Calculations on monoclinic CrZrTe4 (No. 10) with PBEsol yield a mean spin polarisation of the phonon-limited current of -41 %, a phonon-limited current spin polarization P, maximized over direction of 62 %, a magnitude of the average transport spin polarization (electron–phonon scattering only) of 41 % and an electrical resistivity due to phonon scattering at 300 K along the least resistive direction of 35.25 μΩ·cm.
Calculations on tetragonal Ni14AlSi (No. 123) with PBEsol yield a mean spin polarisation of the phonon-limited current of 77 %, a phonon-limited current spin polarization P, maximized over direction of 83 %, a magnitude of the average transport spin polarization (electron–phonon scattering only) of 77 % and an electrical resistivity due to phonon scattering at 300 K along the least resistive direction of 7.74 μΩ·cm.
Calculations on tetragonal FePd8 (No. 139) with PBEsol yield a mean spin polarisation of the phonon-limited current of 64 %, a phonon-limited current spin polarization P, maximized over direction of 64 %, a magnitude of the average transport spin polarization (electron–phonon scattering only) of 64 % and an electrical resistivity due to phonon scattering at 300 K along the least resistive direction of 5.65 μΩ·cm.
With PBEsol, we obtain for A-site-ordered perovskite BaLaCo2O6 (No. 123) a mean spin polarisation of the phonon-limited current of 49 %, a phonon-limited current spin polarization P, maximized over direction of 51 %, a magnitude of the average transport spin polarization (electron–phonon scattering only) of 49 % and an electrical resistivity due to phonon scattering at 300 K along the least resistive direction of 32.27 μΩ·cm.